DFT results

compound	case	functional	remark	result
gas-phase dissociative electron attachment e⁻ + MnCp(CO)(PH3) → Mn(CO)(PH3)⁻ + Cp	-	r²SCAN-D4//ωB97X-D3(BJ)	not checked against measurements; a ground state's spin is unsure	thermochemical onset at 0 K 3.15 eV
MgAl2O4 in the amorphous state	reaction Mg-O + HF → Mg-F + H-O of one molecule with one Mg-O bond, one site picked for a low TS, d(Mg–O) = 1.96 Å, CN(attacked Mg) = 5 O, CN(leaving O) = 2 Al + 1 Mg, angles to the bond at O = 109°, 133°	transition-state theory on r²SCAN+rVV10	not checked against measurements; a learned potential made the glass; other bonds change too; may be several orders of magnitude too high; the search is unsure in glasses with a metal; includes the molecule's move from another atom, where it may react more easily; rough, as the saddle's unstable mode wasn't resolved; the attacked bond doesn't fully break; no tunnelling or back reaction	log10 of the rate constant in s⁻¹ from the pre-reaction complex at 25 °C 9.1